Calculated properties

At the HSE12s level, the (100) facet of Al2 Ni2 Sc1 in #129 (film thickness 5.7 Å) shows a work function Φ of 4.18 eV.

At the LDA level, the (11-20) facet of As2 Sn2 Sr1 in #166 (film thickness 8.4 Å) (remark: doubtful: it includes the strain energy of another functional's geometry) shows a γ_surf of 0.69 J/m².

At the PBEsol level, an Ag_Hg center in B2 CaHg (sublattice concentration 1/16) shows an energy of substitution of 0.68 eV.

According to PBEsol, a Mn_Ni center (site 3 of 3) in Co8 Ir1 Ni3 in #156 (x_Mn = 16.7%) has an electronic DOS in a window of about ±0.4 eV centered on the Fermi energy of 1.131 states/eV per atom, a spin polarization P close to the Fermi level of -36.05 %, a cell spin magnetic moment of 28.51 μB and a largest local magnetic moment (spin contribution) of 1.704 μB.

According to r2SCAN+D3(BJ), C3 Nb2 Y2 in #2 has an electronic DOS in a window of about ±0.4 eV centered on the Fermi energy of 0.417 states/eV per atom.

According to r²SCAN, the (100) facet of Au1 Mg1 Zn2 in #119 (film thickness 12.2 Å) has an electronic DOS in a window of about ±0.2 eV centered on the Fermi energy of 0.254 states/eV per atom.

According to r²SCAN, Hf1 Pd2 Si2 in #139 has an electronic DOS in a window of about ±0.4 eV centered on the Fermi energy of 0.440 states/eV per atom.

At the rVV10 level, I2 S2 Zr1 in #12 (remark: doubtful: two programs disagree under rVV10) shows a harmonic mean of the directional hole effective masses of 1.243 m₀.

According to PET-OMat-S (machine-learned potential), a Pb_Ga center (site 1 of 3) in Ga8 Mg2 Pd1 in #65 (sublattice concentration 1/24) has an energy of substitution of 0.32 eV.

At the PBEsol level, Al1 Au1 Pd4 in #12 shows an electronic DOS in a window of about ±0.4 eV centered on the Fermi energy of 0.584 states/eV per atom.

At the rMS-RPBEl level, the (100) facet of Al2 Ga2 Mg1 in #139 (film thickness 6.2 Å) (remark: doubtful) shows a work function Φ of 4.28 eV.

At the HSE06 level, As substituting for Ge in Co3Ga2Ge in Cmmm (1 in 4) shows an electronic DOS in a window of about ±0.4 eV centered on the Fermi energy of 0.267 states/eV per atom, a spin polarization P close to the Fermi level of -9.68 %, a cell spin magnetic moment of 10.58 μB and a largest local magnetic moment (spin contribution) of 1.080 μB.

According to PBEsol, Cd6 Cu1 In1 O8 in #111 (remark: doubtful: it relaxed to a cell whose proportions differ from the given one's by over 8%) has an electronic DOS in a window of about ±0.4 eV centered on the Fermi energy of 0.349 states/eV per atom, a spin polarization P close to the Fermi level of -25.34 % and a largest local magnetic moment (spin contribution) of 0.225 μB.

According to HSE06, CuSbTe in Pnma has an E_form of -0.15 eV atom⁻¹.

At the PBEsol level, Co2 Y3 Zn1 in #123 shows a cell parameter a of 3.338 Å, a cell parameter along the c axis of 10.30 Å, a crystallographic density D_x of 6.506 g cm⁻³, a mean NN distance of 2.879 Å and a smallest interatomic separation of 2.837 Å.

According to r²SCAN, Pd2 Y1 Zn4 in #136 has an E_form of -0.57 eV atom⁻¹.

According to r²SCAN, Cu1 Mg4 O5 in #139 has a magnetization M of 0.10 Bohr magnetons per atom.

According to HSE06, the (11-20) facet of Al2 Ga3 P4 Sb1 in #160 (film thickness 5.9 Å) has a γ_surf of 0.79 J/m².

At the HSE06 level, the (001) facet of F1 In1 O3 Se1 in #2 (film thickness 6.5 Å) shows a calculated E_gap of 4.82 eV.

According to r2SCAN+rVV10+SOC, W substituting for Nb in NbB3 in C2/c (25% W) has an electronic DOS in a window of about ±0.4 eV centered on the Fermi energy of 0.245 states/eV per atom.

At the r2SCAN+rVV10 level, Ge4 S1 Se1 Sn4 Te6 in #8 shows an E_form of -0.19 eV atom⁻¹.

At the LDA level, Mg3 Pt2 Zr1 in #26 shows an electronic DOS in a window of about ±0.4 eV centered on the Fermi energy of 0.524 states/eV per atom.

According to WC, the (010) facet of Ag1 F8 La2 in #12 (film thickness 16.9 Å) has a work function Φ of 6.05 eV.

At the r²SCAN level, a Cu_Ru center (site 1 of 4) in Co3 Ir5 Ru4 in #156 (x_Cu = 25%) shows an electronic DOS in a window of about ±0.4 eV centered on the Fermi energy of 0.920 states/eV per atom, a spin polarization P close to the Fermi level of -3.99 %, a cell spin magnetic moment of 6.163 μB and a largest local magnetic moment (spin contribution) of 1.872 μB.